{"formula": "Ag2GeHgS3Se", "sg": "#7", "case": "(110) surface", "xc": "r2SCAN", "surface energy [J/m^2]": 0.21}
{"formula": "wurtz-stannite Cu2MgSe4Si", "xc": "r2SCAN+rVV10", "ΔHf [eV per atom]": -0.63}